DFT results

Calculations on Mg2HgS3 (Fdd2) with r²SCAN+rVV10 yield a computed bandgap of 2.19 eV. With isotropic Eliashberg theory in r²SCAN, we obtain for ScCuGa5 (P4/mmm) a superconducting critical temperature T_c (isotropic Migdal–Eliashberg, r2SCAN) of 2.2 K. With HSEsol, we obtain for Ba3Al2P4 (Pnma) a formation energy per atom of -1.13 eV atom⁻¹. Calculations on V3B4 (Immm) with DFT-r2SCAN yield a TDDFT absorption depth at 30.4 nm of 23.6 nm, a TDDFT absorption depth at 58.4 nm of 6.6 nm, a TDDFT reflectance at 30.4 nm of 0.31 % and a TDDFT reflectance at 58.4 nm of 35.8 %. Calculations on Ca2LaGeN (P4/mmm) with DFT-HSE06 yield a computed bandgap of 0.00 eV. Calculations on Sn3As2Te2S4 (R-3m) with r²SCAN+rVV10 yield an atomic volume of 24.8 Å3/atom. Calculations on AgIn2SbTe2 (I-4m2) (start: HSE06) with G₀W₀@HSE06 with spin-orbit coupling yield a G₀W₀ margin of the topological class of 0.47 eV and an E_inv (G0W0, negative for inverted bands) of 0.47 eV. With DFT-HSE06, we obtain for Ga2SiS (I-42d) a computed bandgap of 2.08 eV.